Calculated properties

BiVSe4 (No. 8), 1 GPa by PBE+D3(BJ) => lattice parameter a 11.69 Å, b lattice parameter 3.528 Å, lattice constant c 6.718 Å, density 7.057 g/cm^3, average distance from each atom to its closest neighbor 2.547 Å, distance from bismuth to the closest atom in its first coordination shell 2.875 Å